First-principles data

bare bixbyite In2O3(111), reaction Hf(NMe2)4 → Hf(NMe2)3* + NMe2* (dissociative adsorption), 1.78 nm² cell
functional: r2SCAN+rVV10
remark: the saddle covers only a later part of the step
Bader partial charge of the reacting indium atom at the transition state: 1.87 e
Bader partial charge of the reacting oxygen atom at the transition state: -1.32 e
Bader partial charge of the reacting hafnium atom at the transition state: 2.48 e
Bader partial charge of the reacting nitrogen atom at the transition state: -1.15 e

bare InP(110) surface, reaction Ga(C2H5)3(g) → Ga(C2H5)2* + C2H5* (dissociative adsorption; Ga(C2H5)2 goes to the P atom and C2H5 to the In atom) at two top atoms that surface each other across a trough (bare In and bare P), 1.47 nm² cell
functional: r2SCAN+rVV10
Bader partial charge of the reacting indium atom at the transition state: 0.99 e
Bader partial charge of the reacting phosphorus atom at the transition state: -0.97 e
Bader partial charge of the reacting gallium atom at the transition state: 1.22 e
Bader partial charge of the reacting carbon atom at the transition state: -0.50 e

uncovered amorphous InGaZnO₄ surface, etch step *OH + *OH → *O + H2O(g) (H2O forming from OH and a neighbouring OH; once the site has reacted with 2 HF), 1.16 nm² cell
functional: r2SCAN+rVV10
remark: one patch of a glass that a learned potential made; the saddle covers only a later part of the step
atomic charge of the reacting In atom at the transition state from Bader analysis: 1.92 e
atomic charge of the reacting Ga atom at the transition state from Bader analysis: 1.91 e
atomic charge of the reacting H atom at the transition state from Bader analysis: 0.64 e

(011̄2)-oriented InF₃ surface, ligand transfer F* + SiHCl(CH3)2 → Cl* + SiHF(CH3)2, which hands Cl to a top In atom (originally bonded to 6 F), 1.17 nm² cell
functional: r2SCAN+rVV10
atomic charge of the reacting In atom at the transition state from Bader analysis: 2.17 e
atomic charge of the reacting F atom at the transition state from Bader analysis: -0.80 e
atomic charge of the reacting Si atom at the transition state from Bader analysis: 2.91 e
atomic charge of the reacting Cl atom at the transition state from Bader analysis: -0.68 e

alpha-cristobalite SiO₂ (101) surface, single silanol coverage 4.9 /nm², reaction O-InMe2* + O3 → O-InMe(OOOMe)* (oxidant's insertion; following O-H* + InMe3 → O-InMe2* + CH4; the grafted In is bonded to one O and one OH of the surface), 1.63 nm² cell
functional: r2SCAN+rVV10
Bader partial charge of the reacting indium atom at the transition state: 1.61 e
Bader partial charge of the reacting carbon atom at the transition state: -0.13 e